Computed values

At the r²SCAN+rVV10 level, the (001) surface of Ba2Sb2O2Se3 (C2/m) (ending in half a plane of Se over Sb, Se and O) shows an outer atoms move out from slab middle (Se) of 0.00 Å.